| formula | space group | theory | remark | ΔE_mix vs. R3m CdS and R3m HgS [meV atom⁻¹] |
|---|---|---|---|---|
| Cd₃HgS₄ | Pm, monoclinic | DFT (r2SCAN) | doubtful: it includes the strain energy of another functional's geometry | 2.020 |
| Cd₅Hg₇S₁₂ | Pm, monoclinic | DFT-PBEsol | - | 3.901 |